HSE06 on r²SCAN geometries predicts that an extra Ga atom in amorphous Si4O5N2 (mean over cells' lowest sites) (remark: not checked against measurements; a learned potential made the glass; charge or spin leaves the guest in some cells) has a (+3/+2) triple donor level above the valence band of 0.55 eV and a (+2/+1) double donor level above the valence band of 0.83 eV.
B2GP-PLYP-D3(BJ)//ωB97X-D3(BJ) predicts that the gas-phase DEA reaction GeCl(OH)2 + e⁻ → Ge(OH)2 + Cl⁻ (remark: not checked against measurements) has a thermochemical threshold at 0 K of -1.70 eV.
ωB97M-V without VV10//ωB97X-D3(BJ) gives gaseous AsHF (name: fluorohydridoarsenic) (remark: not checked against measurements) an orientationally averaged static electronic polarizability of 4.79 Å³.
rev-vdW-DF2 predicts that the dissociation of adsorbed SiBr3CH3 into adsorbed SiBr3 and CH3 on the Si-terminated NbSi2(10-12) surface (remark: this method missed its lab check; only an estimate, as no saddle converged; further bonds break past the saddle) has a forward activation barrier from the adsorbed reactant of 1.24 eV and an E_TS relative to the gas-phase reactant of 0.76 eV.
r²SCAN+rVV10 gives In-substituted wurtzite AlN (41.7% cation-site substitution) (σ = 0, single SQS configuration, Al28In20N48) a mean atomic charge of Al from Bader analysis of 2.49 e, a mean atomic charge of In from Bader analysis of 1.55 e and a mean atomic charge of N from Bader analysis of -2.10 e.
transition-state theory on optB88-vdW//r²SCAN+rVV10 predicts that bis(ethylcyclopentadienyl)ruthenium adsorbed on bare WC(0001), ending in W (0.88 nm² surface unit cell) (remark: not checked against measurements; crowded by its periodic images; the adsorbed molecule has a nearly broken bond) has an Arrhenius E_a for molecular desorption at 250 °C of 3.07 eV, a log10[k_des,mol (s⁻¹)] at 150 °C of -17.7, a log10[k_des,mol (s⁻¹)] at 250 °C of -10.7, a log10[k_des,mol (s⁻¹)] at 350 °C of -6.0 and a log10[k_des,mol (s⁻¹)] at 450 °C of -2.6.
r²SCAN + T-matrix and Boltzmann transport predicts that Er on In's site in ZnInGaO4 in R3m (ordered model, neutral, 1e20 defects/cm³, 300 K, relaxation-time approximation) (remark: this method missed its lab check; the real, disordered material conducts heat much less well) has a frequency below which phonons contribute 50% of κ_L of 1.6 THz and a phonon mean-free-path threshold below which 50% of heat conduction occurs of 190 nm.
r²SCAN-D4//ωB97X-D3(BJ) predicts that the gas-phase dissociative electron attachment e⁻ + MeOCH2CH2OMe → CH3OCH2CH2O + CH3⁻ (parent molecule: 1,2-dimethoxyethane) (remark: not checked against measurements) has a thermochemical threshold at 0 K of 3.24 eV.
PW6B95-D3(BJ)//ωB97X-D3(BJ) gives the vapor-phase oxidative addition (OA) step Pt(PF3)3 + H2 → PtH2(PF3)3 (remark: the same calculation in ωB97M-V missed its lab check on activation energies; part of the path wasn't followed, so the barrier may be higher) a ΔH_TS (298 K, singlet, step 2 of 2, vs. separated reactants) of 38.1 kJ mol⁻¹.
TASK gives threefold-coordinated Si with back bonds to one Ge, one O and one Si near the interface of HfO2/SiO2 on Si-strained Si0.75Ge0.25(001) (0.6 Å below interface 1 on the Si0.75Ge0.25 side, top SiO2/Si0.75Ge0.25(001) interface) (remark: one site in one model; one charge is only metastable; the same calculation in HSE06 failed its lab check on Si and SiC) a Fermi level position above the Si0.75Ge0.25 VBM where the stable charge state changes between 0 and -1 of 1.08 eV.
ωB97M-V//ωB97X-D3(BJ) predicts that the gas-phase EI fragmentation pathway Sn(SiCl3)Cl3 + e⁻ → Sn(SiCl3)Cl2 + Cl⁺ + 2e⁻ (remark: not checked against measurements) has a thermochemical threshold at 0 K of 16.63 eV.
ωB97X-D3(BJ) predicts that the transition state for gas-phase ligand exchange between MoOF4 and SiH(CH3)3 to give MoH(O)F3 and SiF(CH3)3 (singlet reaction channel) has a magnitude of ν_imag of 184 cm^-1, a r_Mo–Si (extra reactant–reactant bond) of 3.05 angstrom, a Mayer bond order for the additional inter-reactant Mo-Si bond of 0.21 and a total Hirshfeld charge of the reactant 1 fragment of -0.11 e.
r²SCAN+rVV10 predicts that antipolar o-Hf0.5Zr0.5O2 (Pbca) with 6.25% Al cation substitution compensated by 1.56% vacancies on the O sublattice (in-plane lattice fixed to the polar phase's (111) plane at -2% biaxial strain, most stable orientation of this phase, one Hf15Zr15Al2O63 special quasirandom structure) has a mean atomic charge of Al from Bader analysis of 2.60 e, a mean atomic charge of Hf from Bader analysis of 2.72 e, a mean atomic charge of Zr from Bader analysis of 2.68 e and a mean atomic charge of O from Bader analysis of -1.37 e.
rev-vdW-DF2 gives Ta_4 cluster on monolayer WS2 (putative global minimum, unreacted with the surface) (remark: the same calculation in r2SCAN+rVV10 missed its lab check; a much lower form may have been missed; rests on an intact structure that is metastable against reacting with the surface) an energy to split into supported clusters of 2 and 2 atoms of 6.08 eV.
HSE06 on r²SCAN geometries predicts that an O atom (bonded to 3 In; to 3 In and 1 Zn without the defect; 2.36 Å from the defect) at an O vacancy (charge +2; the missing O was bonded to 3 In and 1 Ga; nearest metals In at 2.2 Å, Ga at 2.2 Å, In at 2.4 Å, In at 2.7 Å and Zn at 3.0 Å) in amorphous In-Ga-Zn-O (In:Ga:Zn = 4:1:1) (remark: such values missed their lab check; a learned potential made the glass; includes a lasting rearrangement of the glass) has a ¹⁷O quadrupolar coupling constant C_Q of 5.88 MHz.
r²SCAN+rVV10//rev-vdW-DF2 predicts that the conversion of adsorbed CH3C(O)O and adsorbed oxygen into adsorbed CH2C(O)O and adsorbed OH on Ru(0001) (remark: the same calculation in rev-vdW-DF2 missed its lab check; the barrier may be too low, as DFT didn't follow the whole path) has a transition-state energy relative to the separately adsorbed reactants of 2.03 eV.
transition-state theory on optB88-vdW//r²SCAN+rVV10 predicts that MoOCl4 adsorbed on a full inhibitor layer of acetic acid (bound by AcOH + OH* → C2H3O2* + H2O; 3.4 per nm²), less one molecule per cell, on a-SiO2 slab with 4.1 surface OH per nm² (supercell area 1.45 nm², p_gas = 10 Pa) (remark: not checked against measurements; one patch of a glass that a learned potential made; the slab has a lower form; with estimated vibrations) has a log10 θ_eq of the intact molecule at 400 °C, neglecting reactions of -5.9.
r²SCAN+rVV10 predicts that bis(ethylcyclopentadienyl)ruthenium adsorbed on a full inhibitor layer of butanethiol (bound by BuSH → C4H9S* + ½ H2; 6.1 per nm²), less one molecule per cell, on bare Cu(111) (1.48 nm² cell) (remark: not checked against measurements) has an E_ads of the molecule (negative = bound) of -0.77 eV.
GGA-PBEsol gives antisite disorder in OsSi in Pm-3m (S_LRO = 0.75, versus 1 for the ordered crystal and 0 for random site occupancy) (remark: the lattice partly rebuilt itself on relaxing) an rms displacement u_rms of atoms from their lattice sites of 0.35 angstrom and a largest principal strain against the perfect crystal at equal volume (in any cell, uncertain by up to 2 points) of 2.6 %.
GGA-PBEsol predicts that the band of the C-H stretch of CH bonded to three C (3 modes per cell) at the reacting site after the step C-H* + SiMe3(NMe2) → C-SiMe3* + HNMe2 on H-terminated diamond(111) (one H per surface C atom) (0.9 nm² supercell) (remark: not checked against measurements; the product may have lower forms; rough, from few k-points) has an in-plane IR intensity per cell (x + y) of 44 km/mol.
LDA predicts that polar orthorhombic (Pca21) HfO2 with La on 12.5% of the cation sites and Ta on 12.5% of the cation sites (stress-free, one quasi-random Hf24La4Ta4O64 cell) has a tr(ε^S)/3 (static, relative) of 25.4, a low-frequency dielectric constant along [100], the long axis, at constant strain of 21.9, a low-frequency dielectric constant along [010], clamped cell of 27.3 and an ε_cc(0) at fixed strain, c being the polar axis of 27.0.
r²SCAN+rVV10 predicts that the 180° domain wall parallel to (10-10) in CuBr (wurtzite, P6_3mc) (IDB* in the zigzag configuration) (remark: not checked against measurements; small changes of the gap are unreliable) has a theoretical E_g (of a single domain, on the supercell's k-mesh) of 0.92 eV, a theoretical E_g (with the walls, on the supercell's k-mesh) of 0.90 eV, an E_VBM − E_VBM(single domain) of -0.06 eV and a conduction band offset relative to a single domain of -0.08 eV.
HSE predicts that a substitutional Cr impurity at the Ga site (Cr_Ga) in β-Ga2O3 (charge +2, spin 1/2, on the Ga site with 4 O at a mean 1.84 Å, about Cs symmetry, nucleus: Cr with 4 O at 1.67 to 1.71 Å, part of the defect and with the most spin) has a spin density integrated over the atom's Voronoi cell of 0.998 electrons, a s-orbital spin population in the atom's PAW sphere of 0.021 electrons, a p-projected spin magnetization within the atom's PAW sphere of 0.005 electrons and a d-projected spin magnetization within the atom's PAW sphere of 0.987 electrons.
rev-vdW-DF2 predicts that Al(N(CH3)2)(CH3O)/Al3Ta(110) (Al-terminated) has a nearest surface Ta distance from adsorbate Al of 2.61 angstrom, a shortest bond between an Al atom of the adsorbate and an Al atom of the surface of 2.66 angstrom, a nearest surface Al distance from adsorbate N of 2.14 angstrom, a nearest surface Al distance from adsorbate O of 2.02 angstrom, a r(Al–N) within the adsorbate of 1.94 angstrom and a r(C–N) within the adsorbate of 1.48 angstrom.